Calculated properties

## amorphous InGaZnO4 of low density (4.75 g/cm³), In atom (neighbours O at 2.03, 2.08, 2.10, 2.27 and 2.34 Å; nearest metal Zn at 2.93 Å; 2.61 Å from the defect) at interstitial H (charge +1; as a hydroxyl; nearest metals In at 2.6 Å, In at 2.6 Å, In at 3.0 Å, Ga at 3.0 Å and Zn at 3.3 Å)
r2SCAN results
remark: such values missed their lab check, which had only other elements; a learned potential made the glass
indium-115 quadrupolar coupling C_Q: -362 MHz
quadrupolar asymmetry parameter η$_{Q}$: 0.80